Calculations on a surface Al atom (bonded to 3 N, and to N of the adsorbate; 0.1 Å below the adsorbate-free surface's top heavy atom) beside intact adsorbed NF3 on bare AlN(10$\bar{1}$0) surface (coverage 1.08 per nm²) with r2SCAN ΔSCF on r2SCAN+rVV10 geometries (remark: its lab check passed, but had no case like this; at best metastable, as a reacted form is lower) yield an Al 2p3/2 binding energy shift relative to the substrate peak of 0.79 eV, an Al 2p3/2 initial-state shift vs. the substrate line of 0.58 eV and an Al 2p3/2 core-level shift from the substrate line (final-state part only) of 0.21 eV.
Calculations on a surface Al atom (bonded to 3 O, and to F of the adsorbate; 0.3 Å above the adsorbate-free surface's top heavy atom) beside intact adsorbed ClF3 on clean α-Al$_{2}$O$_{3}$(0001) (coverage 0.73 per nm²) with HSE06 ΔSCF on r2SCAN+rVV10 geometries (remark: its lab check passed, but had no case like this; at best metastable, as a reacted form is lower) yield an Al 2p3/2 binding energy shift relative to the substrate peak of 0.09 eV.
Calculations on a surface Al atom (bonded to 6 Ru and 3 Al, and to S of the adsorbate; level with the adsorbate-free surface's top heavy atom) beside intact adsorbed COS on bare RuAl(110) surface (coverage 1.00 per nm²) with RPBE ΔSCF on r2SCAN+rVV10 geometries (remark: its lab check passed, but had no case like this; at best metastable, as a reacted form is lower) yield an Al 2p3/2 binding energy shift relative to the substrate peak of 0.50 eV.
Calculations on a surface Al atom (bonded to 6 Ni and 3 Al, and to F of the adsorbate; 0.2 Å above the adsorbate-free surface's top heavy atom; one of 4 alike) beside intact adsorbed WF6 on bare NiAl(110) surface (coverage 1.08 per nm²) with r2SCAN ΔSCF on r2SCAN+rVV10 geometries (remark: its lab check passed, but had no case like this; partly dissociated, with a bond stretched by over 18%; may be in another magnetic state; at best metastable, as a reacted form is lower) yield an Al 2p3/2 binding energy shift relative to the substrate peak of 0.38 eV, an Al 2p3/2 initial-state shift vs. the substrate line of 0.54 eV and an Al 2p3/2 core-level shift from the substrate line (final-state part only) of -0.16 eV.